La8GeAs3Te4 (R-3m) | r2SCAN+rVV10 | electronic density of states at the Fermi level N(E_F) 0.41 per eV per atom